Co₂Pt₂Zn (space group Immm) by PBE → net moment 0.0 μB per atom
SrMnTc2O6 (space group Imm2) by r2SCAN+U → density 6.17 g/cm³, energy above competing phases 56 meV/atom
CsAu (space group P6̄2m) by r2SCAN → calculated least direct gap 1.49 eV
Na₂MgCl₄ (space group Pbam) by PBE → volume 23 Å³ per atom
SrAg₃O₄ (space group Pm3̄n) by r2SCAN → volume 14 Å³ per atom
K₂NaCrO₄ (space group I4̄) by r2SCAN+U → density 2.76 g/cm³
Ni₄As₃P₅ (space group R3) by PBEsol → net moment 0.0 μB per atom
Y₃Ni₄B₄C₃ (space group I4/mmm) by PBE → energy of formation -0.5 eV per atom